Calculated properties

When Ge on Al's site next to S on N's site in wurtzite AlN (P63mc) (charge -1, spin 1/2, about Cs symmetry, nucleus: N with 4 Al at 1.86 to 1.91 Å, 3.16 Å from the atom with the most spin) is calculated with r2SCAN on HSE06 geometries, the ¹⁴N nuclear quadrupole coupling constant is -0.28 MHz and the net unpaired spin inside the atomic Voronoi polyhedron is 0.044 electrons.

When S on N's site next to a vacancy of B in BN (F-43m) (charge -1, spin 1/2, about C3v symmetry, nucleus: N with 3 B at 1.49 to 1.51 Å, 2.35 Å from the atom with the most spin, mean of 3 alike) is calculated with r2SCAN on HSE06 geometries, the ¹⁴N nuclear quadrupole coupling constant is -2.05 MHz and the net unpaired spin inside the atomic Voronoi polyhedron is 0.158 electrons.

When the Al_Ga–Cd_Ga center in wurtzite gallium mononitride (P63mc) (charge 0, spin 1/2, about Cs symmetry, nucleus: N with 3 Ga at 1.94 to 1.95 Å and 1 Cd at 2.26 Å, with the most spin) is calculated with r2SCAN on HSE06 geometries, the ¹⁴N nuclear quadrupole coupling constant is 2.15 MHz and the net unpaired spin inside the atomic Voronoi polyhedron is 0.389 electrons.

We ran r2SCAN on HSE06 geometries on the N_O–Si_Hf center in HfZrO4 (hafnium zirconate) (Pc) (polar orthorhombic phase, Hf and Zr in alternate (001) planes, charge +2, spin 1/2, on the O site with 2 Hf and 2 Zr at a mean 2.19 Å, about C1 symmetry, nucleus: N with 1 O at 1.36 Å, 1 Si at 1.81 Å and 1 Zr at 2.39 Å, part of the defect and with the most spin) (remark: the sign means little, as η is near 1) and found that its ¹⁴N nuclear quadrupole coupling constant is 4.98 MHz.

We ran r2SCAN on HSE06 geometries on the N_O–Zn_Sn center in rutile tin(IV) oxide (charge 0, spin 1/2, about C1 symmetry, nucleus: N with 1 O at 1.34 Å and 2 Sn at 2.16 to 2.17 Å, part of the defect and with the most spin) (remark: the sign means little, as η is near 1) and found that its ¹⁴N nuclear quadrupole coupling constant is 4.16 MHz.

When Al on Si's site next to Mg on Si's site in beta-Si3N4 (P63/m) (charge 0, spin 1/2, about C1 symmetry, nucleus: N with 2 Si at 1.63 to 1.66 Å and 1 Mg at 1.92 Å, 3.07 Å from the atom with the most spin) is calculated with r2SCAN on HSE06 geometries, the ¹⁴N nuclear quadrupole coupling constant is 1.29 MHz and the net unpaired spin inside the atomic Voronoi polyhedron is 0.043 electrons.

When the Ag_Zn–N_O center in zincite (zinc monoxide) (charge 0, spin 1, about C1 symmetry, nucleus: N with 3 Zn at 1.97 to 2.08 Å and 1 Ag at 2.02 Å, part of the defect and with the most spin) is calculated with r2SCAN on HSE06 geometries (remark: the ground state is unsure), the ¹⁴N nuclear quadrupole coupling constant is -3.73 MHz and the net unpaired spin inside the atomic Voronoi polyhedron is 0.894 electrons.

When a Co_Si center in sinoite (disilicon dinitride oxide) (charge -2, spin 3/2, about C1 symmetry, nucleus: N with 2 Si at 1.65 Å and 1 Co at 1.96 Å, 1.96 Å from the atom with the most spin, the lower in isotropic coupling's size of 2 such) is calculated with PBEsol on HSE06 geometries (remark: the sign means little, as η is near 1), the ¹⁴N nuclear quadrupole coupling constant is -1.17 MHz.

We ran r2SCAN on HSE06 geometries on N on O's site next to N on O's site in MgO (Fm-3m) (charge +3, spin 1/2, about C2v symmetry, nucleus: N with 1 N at 1.19 Å and 4 Mg at 1.98 to 2.51 Å, part of the defect, 1.19 Å from the atom with the most spin) and found that its ¹⁴N nuclear quadrupole coupling constant is 5.97 MHz and its net unpaired spin inside the atomic Voronoi polyhedron is 0.386 electrons.